First-principles data

When cubic NaPbIrH6 (sodium lead iridium hydride) [F-43m, cubic] is calculated with vdW-DF-cx (remark: without LO-TO splitting), the top zone-centre optical mode is 1976 cm⁻¹.

We ran r2SCAN on cubic intermetallic MgHfPd2 [Fm-3m, cubic] (+1% equibiaxial strain in (111)) and found that its density of electronic states g(E) within roughly 0.2 eV on either side of the Fermi level is 0.540 states/eV per atom, its Fermi-surface average of vF is 6.468 10⁵ m/s, its strain energy Es is 2.220 meV/atom and its mean biaxial stress (tension positive) is 2.100 GPa.